Simulation summary

Formula & Space group & Case & Method & Remark & m_e* [m_0] \\
\hline
SrAg2C2O6 & P-3, trigonal & - & LDA & - & 0.70 \\
mercurous bromide & I4/mmm, tetragonal & - & r2SCAN+rVV10 & - & 0.35 \\
K3RbZnP2 & R3m & - & PBEsol & - & 0.27 \\
Li8SnPbO8 & Amm2 & - & MS0 & - & 0.59 \\
NaMgSb & P4/nmm & +2% uniaxial strain along [110], other dimensions held & LAK & - & 0.40 \\
silver sodium chloride (AgNa2Cl3) & P-3m1, trigonal & - & LDA & - & 0.36 \\
Li-Lu-Ni-Pb compound LiLuNiPb & F-43m, cubic & +1.5% biaxial strain in the (001) plane & MS-B86bl & doubtful: the gap is so narrow that the bands may be inverted & 0.62 \\
InSc2Al4N7 & R3m & +2% biaxial strain in the (0001) plane, other dimensions held & PBEsol & - & 0.33 \\
lithium magnesium cadmium phosphide (Li2MgCdP2) & P-4m2, tetragonal & - & rMGGAC & - & 0.32 \\
C4H10NO5Re & Pca21, orthorhombic & at 2 GPa & HSEsol+SOC & doubtful & 6.67 \\
C4H8N10O8 & P-1, triclinic & at 4.5 GPa & rVV10 & doubtful & 4.04 \\
silver phosphide (Ag3P11) & Cm, monoclinic & -4.5% biaxial strain in the (001) plane, other dimensions held & SCAN & - & 0.43 \\
potassium lithium tin bromide (KLiSn4Br10) & I422, tetragonal & on the lattice of KLiSn4I10 & r2SCAN & doubtful & 0.53 \\
CdBe3S3Te & R3m, rhombohedral & - & N12 & - & 0.39 \\
HgAl4As4Se & R3m, rhombohedral & on the lattice of HgGa4As4Se & mBEEF & - & 0.14 \\
Cs2HfI3Cl3 & Fmm2, orthorhombic & - & PBEsol & doubtful & 1.18 \\